* MgZn7O8 (space group P3m1): r2SCAN + spin-orbit coupling σ/τ at zero doping and T = 900 K 0.00069 ×10¹⁸ per Ω m s
* SrBiO5N (space group Cm), holes: HSE06 + spin-orbit coupling thermopower S with 1e+18 carriers/cm³ at room temperature 596 μV/K, thermopower S with 1e+19 carriers/cm³ at room temperature 398 μV/K, thermopower S with 1e+20 carriers/cm³ at room temperature 207 μV/K, thermopower S with 1e+21 carriers/cm³ at room temperature 65 μV/K
* cubic K3Sb (space group Fm-3m): r2SCAN and r2SCAN+rVV10 highest polar longitudinal optical phonon frequency 132 cm^-1
* Sr4SbNTe (space group Cmcm): r2SCAN and r2SCAN+rVV10 total (electronic + ionic) dielectric constant 18.9
* orthorhombic YF3: DFT (r2SCAN) coefficient of thermal expansion (CTE) in the a direction at room temperature 0.5 ×10⁻⁶ K⁻¹, thermal expansion coefficient along the b axis at room temperature 11.8 ×10⁻⁶ K⁻¹, α_c(300 K) 32.0 ×10⁻⁶ K⁻¹
* chalcopyrite AlCuS2 (space group I-42d), holes: HSE06 + spin-orbit coupling peak relaxation-time-normalized power factor at room temperature 15 ×10¹⁰ W/(m K² s), peak relaxation-time-normalized power factor at 600 K 44 ×10¹⁰ W/(m K² s), peak relaxation-time-normalized power factor at 900 K 63 ×10¹⁰ W/(m K² s)
* Ni2MnMg3 (space group Fd-3m): DFT (r2SCAN) vibrational Helmholtz energy A_vib at 50 K 38 meV atom⁻¹, vibrational Helmholtz energy A_vib at 100 K 36 meV atom⁻¹, vibrational Helmholtz energy A_vib at 200 K 22 meV atom⁻¹, vibrational Helmholtz energy A_vib at 298 K -2 meV atom⁻¹, vibrational Helmholtz energy A_vib at 600 K -118 meV atom⁻¹, vibrational Helmholtz energy A_vib at 1000 K -330 meV atom⁻¹
* Li2ZnSiO4 (space group P21/c), at 300 K: DFT (r2SCAN) phonon frequency below which 50% of the heat is carried for a grain size of 100 nm 81 cm^-1, phonon frequency below which 90% of the heat is carried for a grain size of 100 nm 189 cm^-1
* Al2MnSeS3 (space group P1), at 300 K: DFT (r2SCAN) κ_lat (a axis) 8.1 W/m·K, lattice contribution to the b-axis thermal conductivity 8.3 W/m·K, lattice thermal conductivity κ_l in the c direction 9.8 W/m·K
* PdNiSrO4 (space group Imma): hybrid DFT (HSE06) electronic dielectric constant 5.14, index of refraction 2.27, optical birefringence 0.465, normal-incidence reflectance below the band gap 0.150, electronic polarizability α_e 12.6 Å³ per formula unit
* MgSrBaSe3 (space group Pnma), at 600 K: r2SCAN+rVV10 force from third-order IFCs as % of that from second-order IFCs at classical thermal displacements 27, percent 4-phonon contribution to τ⁻¹ of heat-carrying phonons 16, percentage of lattice thermal conductivity from wave-like tunnelling 23
* AlLaH6 (space group R-3m), electrons: r2SCAN + spin-orbit coupling thermopower S with 1e+18 carriers/cm³ at room temperature -480 μV/K, thermopower S with 1e+19 carriers/cm³ at room temperature -297 μV/K, thermopower S with 1e+20 carriers/cm³ at room temperature -162 μV/K, thermopower S with 1e+21 carriers/cm³ at room temperature -65 μV/K